DFT results

In experiments on Ba2OTe (P4/nmm), the optical gap is 3.0 eV (approximate value). At the DD-PBE0 level, Ba2OTe (P4/nmm, tetragonal) shows a calculated direct band gap of 2.919 eV.

According to rev-vdW-DF2, Ge3Sc2Se3Te3 (R3m, rhombohedral) (+3.6% (0001) biaxial strain) has a calculated band-gap energy of 0.00 eV.

At the PET-OMAD-S (machine-learned potential) level, CuIn6Sb2 (P-62c, hexagonal) shows a volume of 25.3 Å3/atom.

According to PET-OMAD-S (machine-learned potential), ordered HgSe0.125Te0.875 (Pmm2, orthorhombic) (+2.4% (001) biaxial strain) has a volume of 34.2 Å3/atom.

According to r2SCAN meta-GGA, NbPd3Ge2 (P6_3/mmc, hexagonal) (lattice parameters set to NbNi3Ge2 values) has a mean nearest-neighbour (NN) spacing of 2.434 angstrom and an avg. 1NN shell distance (Pd site) of 2.645 angstrom.

At the DFT (PBEsol) level, PtNi3Ge2 (P3m1, trigonal) shows a formation enthalpy of -0.32 eV atom⁻¹.

According to AM05, LaPd3B (Pm-3m, cubic) (lattice parameters set to YbPd3B values) has a DOS within ~0.2 eV of E_F of 0.880 states/eV per atom.

At the r2SCAN meta-GGA level, MnNi5Al (P4/mmm, tetragonal) (remark: not the ground state; doubtful) shows a formation enthalpy of -0.06 eV atom⁻¹.

At the SG4 level, LaAg5Se4 (C2/m, monoclinic) (+0.8% (100) biaxial strain) shows a calculated band-gap energy of 0.00 eV.

According to DFT (PBEsol), ordered Ba0.5Ca0.5LiBi2 (Imma, orthorhombic) (remark: doubtful) has a DOS within ~0.4 eV of E_F of 0.606 states/eV per atom.

According to PET-MAD-S 1.6 (machine-learned potential), CaAg2GeS4 (I-42m, tetragonal) (uniaxial strain ε = -1% along [001]) has a volume of 21.6 Å3/atom.

According to HSE06 hybrid DFT, W4Mn3 (R-3m) has a magnetization M of 1.54 μ_B/atom.

At the r2SCAN meta-GGA level, In3Ga4SbAs6 (R3m, rhombohedral) (+2% biaxial (0001) strain at constant perpendicular cell length) shows a mean nearest-neighbour (NN) spacing of 2.532 angstrom, a shortest Sb nearest-neighbour distance of 2.640 angstrom and a longest Sb–X distance (X = first-shell neighbor) of 2.851 angstrom.

At the r2SCAN meta-GGA level, Ba2Cu4Sn3Bi (P-4m2) shows a DOS within ~0.2 eV of E_F of 0.448 states/eV per atom.

According to WC, SrLa4Mg (P4/mmm, tetragonal) has an elastic stiffness coefficient c33 of 38.48 GPa, an elastic stiffness coefficient c44 of 25.09 GPa, a Poisson's ratio ν_H in the Hill approximation of 0.272, a polycrystalline longitudinal sound velocity of 2.985 km s⁻¹, a shear sound speed (polycrystalline) of 1.669 km s⁻¹ and a θ_D from elastic constants of 168.4 K.

According to optB88-vdW, Ag2CoSnS4 (I-4, tetragonal) has a highest spin magnetic moment among all atomic sites of 1.916 μ_B.